DFT results

Cu$_{2}$HfSe$_{3}$ (P2$_{1}$/m) by r2SCAN+rVV10 => energy cost of exfoliation per unit area (ΔE$_{exf}$) 18.4 meV/Å^2, exfoliation energy 63 meV atom⁻¹, monolayer E$_{vac}$ − E$_{VBM}$ 4.95 eV, monolayer electron affinity χ 4.36 eV
Ta$_{2}$PdSe$_{6}$ (C2/m) by r2SCAN+rVV10 => energy cost of exfoliation per unit area (ΔE$_{exf}$) 22.0 meV/Å^2, exfoliation energy 79 meV atom⁻¹, N(E$_{F}$) of the monolayer 0.13 per eV per atom, single-layer band overlap 0.33 eV, work function of the layer 5.23 eV
AsTeS2 (P1) by r2SCAN+rVV10 => energy cost of exfoliation per unit area (ΔE$_{exf}$) 15.5 meV/Å^2, exfoliation energy 77 meV atom⁻¹, vacuum potential jump across the isolated layer 0.01 eV
Ba$_{4}$Cu (Cmce) by r2SCAN+rVV10 => energy cost of exfoliation per unit area (ΔE$_{exf}$) 45.9 meV/Å^2, exfoliation energy 310 meV atom⁻¹, N(E$_{F}$) of the monolayer 0.99 per eV per atom, work function of the layer 2.39 eV, net magnetic moment of the monolayer 0.86 μB per formula unit
HfSe$_{2}$ (R-3m) by r2SCAN+rVV10 => energy cost of exfoliation per unit area (ΔE$_{exf}$) 16.6 meV/Å^2, exfoliation energy 67 meV atom⁻¹, exfoliation energy from a more stable stacking 18.7 meV/Å^2
ReTe$_{2}$ (P-1) by r2SCAN+rVV10 => energy cost of exfoliation per unit area (ΔE$_{exf}$) 21.5 meV/Å^2, exfoliation energy 79 meV atom⁻¹, monolayer E$_{vac}$ − E$_{VBM}$ 4.82 eV
CaSnCl$_{4}$ (C2/m) by r2SCAN+rVV10 => energy cost of exfoliation per unit area (ΔE$_{exf}$) 9.9 meV/Å^2, exfoliation energy 50 meV atom⁻¹, exfoliation energy from a more stable stacking 11.2 meV/Å^2
NiPtTe$_{2}$ (R3m) by r2SCAN+rVV10 => energy cost of exfoliation per unit area (ΔE$_{exf}$) 39.3 meV/Å^2, exfoliation energy 128 meV atom⁻¹, N(E$_{F}$) of the monolayer 0.56 per eV per atom, vacuum potential jump across the isolated layer 0.12 eV, single-layer thickness (outermost atoms, center to center) 3.84 Å
BiS$_{2}$ (C2/m) by r2SCAN+rVV10 => energy cost of exfoliation per unit area (ΔE$_{exf}$) 28.4 meV/Å^2, exfoliation energy 150 meV atom⁻¹, E$_{exf}$ (unrelaxed layer) 44.5 meV/Å^2
FeNb$_{2}$S$_{6}$ (C2/m) by r2SCAN+rVV10 => energy cost of exfoliation per unit area (ΔE$_{exf}$) 21.9 meV/Å^2, exfoliation energy 71 meV atom⁻¹, N(E$_{F}$) of the monolayer 0.18 per eV per atom, single-layer band overlap 0.61 eV, work function of the layer 5.60 eV
Rb$_{2}$N$_{3}$ (Fdd2) by r2SCAN+rVV10 => energy cost of exfoliation per unit area (ΔE$_{exf}$) 18.8 meV/Å^2, exfoliation energy 89 meV atom⁻¹, N(E$_{F}$) of the monolayer 0.35 per eV per atom, work function of the layer 2.57 eV, single-layer thickness (outermost atoms, center to center) 3.90 Å
Mn$_{2}$TeSe$_{3}$ (P-3m1) by r2SCAN+rVV10 => energy cost of exfoliation per unit area (ΔE$_{exf}$) 22.6 meV/Å^2, exfoliation energy 87 meV atom⁻¹, N(E$_{F}$) of the monolayer 0.31 per eV per atom, work function of the layer 5.05 eV, net magnetic moment of the monolayer 6.03 μB per formula unit